Calculations on zinc substituting for titanium in NiAs-type TiSe in P6_3/mmc, hexagonal (sublattice concentration 1/18) with PET-OMAD-S (machine-learned potential) yield a substitution energy of 2.31 eV.
Calculations on molybdenum substituting for vanadium in Al1 Nb6 V1 in Pm-3, cubic (sublattice concentration 1/4) with DFT (PBEsol) yield a substitution energy of -0.19 eV.